crystal	system	method	remark	result
gaseous [LiBr]2	name: lithium bromide dimer	PBE0-D3(BJ)//ωB97X-D3(BJ)	not checked against measurements	vertical IE 9.59 eV; IP_ad 8.77 eV; vertical electron affinity (VEA) 0.24 eV; EA (adiabatic, to the rearranged anion) 0.32 eV; VDE of the anion after isomerisation 1.56 eV
gaseous SiCl(NMe2)2	name: chlorobis(dimethylamido)silicon	ωB97M-V//ωB97X-D3(BJ)	not checked against measurements	vertical IE 7.11 eV; IP_ad 5.67 eV; vertical electron affinity (VEA) 0.74 eV; adiabatic electron affinity (EA_a) 1.74 eV; vertical detachment energy of the anion 2.42 eV
gaseous PdS	name: palladium monosulfide	r2SCAN-D4//ωB97X-D3(BJ)	not checked against measurements	vertical IE 8.61 eV; IP_ad 8.61 eV; vertical electron affinity (VEA) 1.85 eV; adiabatic electron affinity (EA_a) 1.86 eV; vertical detachment energy of the anion 1.88 eV
gaseous ZrCl(NMe2)2	name: chlorobis(dimethylamido)zirconium	r2SCAN-D4//ωB97X-D3(BJ)	not checked against measurements	vertical IE 5.97 eV; IP_ad 5.94 eV; vertical electron affinity (VEA) 0.18 eV; adiabatic electron affinity (EA_a) 0.26 eV; vertical detachment energy of the anion 0.33 eV
gaseous Ge(O)Me2	name: dimethyloxogermanium	CCSD(T)//ωB97X-D3(BJ)	not checked against measurements	vertical IE 9.32 eV; IP_ad 9.00 eV; adiabatic electron affinity (EA_a) 0.63 eV; vertical detachment energy of the anion 1.46 eV
gaseous SnH3(SMe)	name: trihydrido(methanethiolato)tin	PBE0-D3(BJ)//ωB97X-D3(BJ)	not checked against measurements	vertical IE 8.77 eV; IP_ad 8.45 eV; adiabatic electron affinity (EA_a) 0.26 eV; vertical detachment energy of the anion 1.55 eV
gaseous AsHI	name: hydridoiodoarsenic	r2SCAN-D4//ωB97X-D3(BJ)	not checked against measurements	vertical IE 8.59 eV; IP_ad 8.58 eV; adiabatic electron affinity (EA_a) 1.61 eV
gaseous TaBr4	name: tantalum tetrabromide	CCSD(T)//ωB97X-D3(BJ)	not checked against measurements	vertical IE 7.09 eV; IP_ad 6.88 eV; vertical electron affinity (VEA) 1.80 eV; adiabatic electron affinity (EA_a) 2.11 eV; vertical detachment energy of the anion 2.37 eV